1. AlRe8Ti3 in P3m1, no. 156, ε_biax = -1.5% in the (0001) plane: PET-OMat-S (machine-learned potential) volume per atom 16.1 Å^3/atom